Simulation summary

* V3Si on InGaAs2(110): r2SCAN with HSE06 band edges (remark: this method failed a lab check: a barrier's change between two contacts on one III–V crystal; this method failed a lab check: a barrier's change between two nitrides or other such compounds on Si or Ge) Schottky barrier height for electrons -0.14 eV, Schottky barrier height for holes 0.66 eV
* BaSnO3/KNb0.25Sb0.75O3, (001) orientation, at the in-plane lattice constant of SrHfO3: a dielectric-dependent hybrid with spin–orbit coupling hole barrier from BaSnO3 into KNb0.25Sb0.75O3 -0.375 eV, calculated band gap Eg of BaSnO3 3.259 eV, calculated band gap Eg of KNb0.25Sb0.75O3 2.405 eV